Calculated properties

Q: What does DFT (r2SCAN) give for C_i migration in Mo3Al (No. 223) (remark: not checked against measurements)?
A: The activation barrier for 3D migration neglecting zero-point vibrational energy is 0.63 eV and the 3D migration energy barrier Em with zero-point correction is 0.60 eV.

Q: What does DFT (r2SCAN) give for Na_i migration in MoN (No. 62) (axes b < c < a)?
A: The QTAIM charge of Na in the ground-state configuration is 0.80 e, the Na magnetic moment in the lowest-energy configuration is 0 Bohr magnetons, the relaxation volume in the lowest-energy state is 21.6 Å^3, the shortest Na–N interatomic distance in the most stable configuration is 2.10 angstrom and the shortest Na–Mo interatomic distance in the most stable configuration is 2.32 angstrom.

Q: What does r2SCAN-D4//ωB97X-D3(BJ) give for the gas-phase reaction Sn(CH3)2F2 + HF → Sn(CH3)F3 + CH4 (remark: the same calculation in ωB97M-V missed its lab check on activation energies)?
A: The ΔH‡ (298 K, singlet path, vs. separated reactants) is 69.9 kJ mol⁻¹.

Q: What does a mean-field microkinetic model on RPBE//rev-vdW-DF2 (worse than guessing on published processes) give for thermal atomic layer deposition of RuAl by sequential pulses of Ru3(CO)12 and AlH3(N(CH3)3) on the Al/Ru-terminated RuAl(110) surface (doses: 10 Pa for 2 s then 100 Pa for 10 s, with 5 s purges) (remark: this model missed its lab check; growth from the precursor alone may be false; the model has no sink for the precursor's carbon, so any that stays limits growth; unlimited, CVD-like growth from an endless supply of gas, off the film's composition, with solid Al2O3 favoured; the co-reactant alone keeps depositing its own metal)?
A: The net Al loading per cycle at T = 100 °C is 1500 atoms/nm² and the net Ru loading per cycle at T = 100 °C is 21 atoms/nm².

Q: What does DFT (r2SCAN) give for the Ti-Cl pair (Ti on Mo's site and Cl on Mo's site) in Mo (Im-3m) (108-site supercell, 2.60 Å apart, on lattice sites 3.15 Å apart, sharing 4 host neighbours) (remark: this method missed its lab check on indium's pairs in Cu and Ag)?
A: The binding energy Eb (positive values indicate an attractive interaction) is 0.232 eV.

Q: What does r2SCAN+rVV10 give for a short-circuited capacitor of tetragonal P4mm BaTiO3 (001) between a SrO-terminated SrRuO3(001) bottom electrode and an Ir(001) top electrode (17 cation planes thick, ending in TiO2, cubic perovskite SrRuO3 and fcc Ir strained to fit the film, abrupt single-domain model, polarized away from the top interface, reached by spontaneous reversal from the opposite polarity, planes counted from the interface that the polarization points away from) (remark: not checked against measurements)?
A: The out-of-plane polar offset Δz(cation–anion) at cation plane 7 is 0.13 angstrom, the out-of-plane polar offset Δz(cation–anion) at cation plane 8 is 0.11 angstrom, the out-of-plane polar offset Δz(cation–anion) at cation plane 9 is 0.13 angstrom, the out-of-plane polar offset Δz(cation–anion) at cation plane 10 is 0.11 angstrom, the out-of-plane polar offset Δz(cation–anion) at cation plane 11 is 0.13 angstrom and the out-of-plane polar offset Δz(cation–anion) at cation plane 12 is 0.11 angstrom.

Task: estimate the hybrid DFT (HSE06) result for the F_O–Ca_Ga center in β-Ga2O3 (charge-state-specific ground-state geometry) (remark: the supercell may bias an open shell's anisotropy; it may have changed its form; not checked against measurements).
Answer: CTL (+1/0) referenced to the valence band edge, -2% in-plane biaxial strain on (001) 0.465 eV

Q: What does hybrid DFT (HSE06) give for Ga on P's site in zinc-blende GaP (F-43m) (charge +1, spin 3/2, about Td symmetry, nucleus: Ga with 4 Ga at 2.54 to 2.56 Å, part of the defect and with the most spin) (remark: the ground state is unsure; the isotropic part lacks core polarization)?
A: The ⁶⁹Ga principal hyperfine coupling constant (smallest in magnitude) is -130 MHz, the ⁶⁹Ga A-tensor eigenvalue of intermediate magnitude is -130 MHz and the largest-magnitude principal value of the ⁶⁹Ga hyperfine tensor is -130 MHz.

Task: estimate the ωB97M-V//r2SCAN+rVV10 with a CCSD(T) cluster correction result for the etch step (*O)SiF3 + H(g) → *O• + SiHF3(g) (H• breaking the last Si-O back bond, from the Si side; once the site has reacted with 2 HF) on amorphous SiO2 film surface carrying 4.1 fluorine atoms per nm² (four-coordinate silicon site, initial bond distances 1.56, 1.57 and 1.57 Å to fluorine and 1.60 Å to oxygen, 1.45 nm² cell) (remark: not checked against measurements; one patch of a glass that a learned potential made; one site of one small amorphous model; the surface is metastable, as it has a lower form).
Answer: adsorption energy E_ads prior to reaction, with negative values for exothermic adsorption 0.01 eV

Q: What does ωB97M-V/SMD//B3LYP-D4 give for the aqueous cleavage of the Ta-O bond of TaO(OH)2-OTaO(OH)2 (a cluster model of Ta2O5) by H3PO4 (no further explicit waters, etchant at 1 mol/L, a path on which the metal first binds the new group) (remark: this method missed its lab check; the change with temperature is unreliable; the metal has fewer neighbors than in many solids, so may react far more easily than its film; the metal may hold too few waters; ωB97M-V's barriers on metals are below measured ones; forms with a further bridge, which can be much lower, were left out)?
A: The Gibbs free energy barrier at 80 °C (largest rise from the reactants or any preceding minimum) is 66.3 kJ mol⁻¹, the log10 of the Eyring rate constant per bond (s⁻¹) at 80 °C and 1 M etchant is 3.1, the Gibbs free energy barrier at 160 °C (largest rise from the reactants or any preceding minimum) is 68.8 kJ mol⁻¹ and the log10 of the Eyring rate constant per bond (s⁻¹) at 160 °C and 1 M etchant is 4.7.

Task: estimate the r2SCAN+rVV10 result for initially bare monoclinic WO3(001), after replacing 5.5 O per nm² by 2 F each (1.08 nm² cell) (remark: a rebuilt layer, which a real surface needn't reach).
Answer: highest occupied state of the slab's upper half relative to the vacuum level -9.38 eV and E_CBM − E_vac for the slab's top half -7.07 eV

Task: estimate the transition-state theory on PBEsol result for an isolated Zr adatom at the B-type step (triangular microfacet) on Au(111) (remark: the same calculation in r2SCAN+rVV10 missed its lab check on barriers; the prefactor is assumed, and may be tenfold off; only a scale, as the barrier is under 3 kT).
Answer: per-path rate constant for adatom hopping on the terrace at 250 °C 9.5e+11 s⁻¹ and per-path rate constant for adatom hopping on the terrace at 400 °C 2.1e+12 s⁻¹

Q: What does hybrid DFT (HSE06) give for the H_i–Ta_Zr center in monoclinic ZrO2 (charge -1, spin 1/2, about C1 symmetry, nucleus: Zr with 7 O at 2.07 to 2.26 Å, 3.53 Å from the atom with the most spin) (remark: not checked against measurements)?
A: The ⁹¹Zr nuclear quadrupole coupling constant (NQCC) is -18.8 MHz and the η is 0.26.

Q: What does harmonic transition-state theory on RPBE//rev-vdW-DF2 give for the reaction Si2H6* → 2 SiH3* on Si-terminated PtSi(011) (axes b < a < c) precovered with 3.8 CH2CHCH2 per nm² (in-plane cell area 1.58 nm²) (remark: the barrier may be too high, as the path starts above the reactants' lowest state)?
A: The log₁₀(k_−1/s⁻¹), reverse step, per site with θ = 1 for each reacting adsorbate, T = 300 °C is -8.2 and the log10 γ (reaction probability per gas-phase collision with the surface, no blocking by the layer, 300 °C) is -21.9.

Task: estimate the r2SCAN on r2SCAN+rVV10 geometries result for a Zr atom (bonded to 4 Cl, and to F of the surface) of intact adsorbed ZrCl4 on β-Si3N4(0001) with 6.0 F and 6.0 NH per nm² (coverage 0.67 per nm²) (remark: less sure, as electrons probably drifted into a level that the hole pulls down).
Answer: Zr Bader charge (core-hole state, incl. hole charge) 2.30 e and screening electrons gained by the adsorbate with the core hole (Bader count, which overstates charge transfer) 0.10

Task: estimate the PW6B95-D3(BJ)//ωB97X-D3(BJ) result for the gas-phase addition W((CH3)3CN)2(N(CH3)2)2 + H2 → WH((CH3)3CNH)((CH3)3CN)(N(CH3)2)2 (remark: not checked against measurements).
Answer: ΔH‡ (298 K, singlet path, vs. separated reactants) 147.7 kJ mol⁻¹